Calculated properties

trigonal Sr2ZnCoO2Se2 (space group P3m1); r2SCAN; electron density of states mass: 5.7 m_e; effective density of conduction states at 300 K: 3.4e+20 per cm³; distance to the next conduction band of its spin: 0.24 eV; hole mass: 6.2 m_e; hole density of states mass: 9.1 m_e; effective density of valence states at 300 K: 6.9e+20 per cm³
triclinic C14H11NO2 (space group P-1); r²SCAN+rVV10; elastic constant (C24): 10.7 GPa; elastic constant (C25): 2.2 GPa; elastic constant (C26): 1.8 GPa; elastic constant (C34): 3.8 GPa; elastic constant (C35): 3.2 GPa; elastic constant (C36): 4.3 GPa